Simulation summary

Formula & Space group & Method & Result \\
\hline
Y3Al2Sn4 & C2/m & DFT-r2SCAN & nearest neighbours (Al–Sn) 2.78 Å; nearest neighbours (Y–Sn) 3.04 Å \\
V2WAl & P4/mmm & DFT-r2SCAN & nearest neighbours (V–Al) 2.66 Å; nearest neighbours (V–W) 2.66 Å \\
Nb3Mn3N & I41md & DFT-r2SCAN & nearest neighbours (Nb–N) 2.18 Å; nearest neighbours (Mn–Mn) 2.40 Å \\
NaThON & R-3m & DFT-r2SCAN & nearest neighbours (Th–N) 2.34 Å; nearest neighbours (Na–O) 2.38 Å \\
Ba8Rh3Au & R-3m & r2SCAN+rVV10 & nearest neighbours (Ba–Rh) 3.03 Å; nearest neighbours (Ba–Au) 3.22 Å \\
La12SnSi6 & Im-3 & DFT-r2SCAN & nearest neighbours (Si–Si) 2.34 Å; nearest neighbours (La–Si) 2.99 Å; nearest neighbours (La–Sn) 3.72 Å \\
CsNaNpBr6 & P-31c & r2SCAN+U & nearest neighbours (Np–Br) 2.78 Å; nearest neighbours (Na–Br) 2.96 Å; nearest neighbours (Cs–Br) 3.64 Å \\
SrZrSi2O7 & C2 & DFT-r2SCAN & nearest neighbours (Si–O) 1.61 Å; nearest neighbours (Zr–O) 2.06 Å; nearest neighbours (Sr–O) 2.40 Å \\